Calculated properties

## intermetallic Fe$_2$Pd$_3$ (space group Cmcm, #63), parallel spins
HSE results
calculated band-gap energy: 0.0 eV

## intermetallic RuCo$_3$Ni$_3$ (space group R3m, #160)
mTASK results
calculated band-gap energy: 0.0 eV